Calculated properties

When a (201)-oriented ε-Ag<sub>3</sub>Sn surface (Pmmn, #59) is calculated with r²SCAN, the surface energy σ is 0.7 J m⁻².